DFT results

With HISS, we obtain for Si₅C₃Ge₂ [I4̄m2] ((001) in-plane biaxial strain of -0.8%) a calculated band gap of 0.00 eV.

Calculations on SnAl₂Te [I4̄2d] with DSH yield a calculated band gap of 1.67 eV.

Calculations on V₂NSb [P6₃/mmc] with HSE yield a calculated band gap of 0.00 eV.

With HISS, we obtain for Sn₃Si₄C₃ [R3m] a calculated band gap of 0.00 eV.

With HSE12, we obtain for Sn₂ZnBeAs₄ [I4̄] a calculated band gap of 1.45 eV.

With HSE, we obtain for CuBa₂O₂F [R3̄m] ((0001) in-plane biaxial strain of +2%) a calculated band gap of 3.71 eV.

With PBE0-1/3, we obtain for B₂PAs [I4̄2d] ((100) in-plane biaxial strain of +1.6%) a calculated band gap of 2.76 eV.

With optB88-vdW, we obtain for Sc3RuRh2 [P-3m1] a calculated band gap of 0.00 eV.

With HSE, we obtain for GaInF₆ [R3̄] a calculated band gap of 6.98 eV.

In the lab, unstrained PtS (tetragonal, B17, P42/mmc) shows an optical gap of 0.8 eV (polycrystal). With HSE, we obtain for tetragonal platinous sulfide (uniaxial [100] strain of -1.5%, laterally clamped) a calculated band gap of 1.62 eV.

With DD-r²SCANH, we obtain for InScN₂ [R3̄m] ((0001) in-plane biaxial strain of +1.5%) a calculated band gap of 2.22 eV.

With GGA-PBEsol, we obtain for MgYPd2 [P4/mmm] a calculated band gap of 0.00 eV.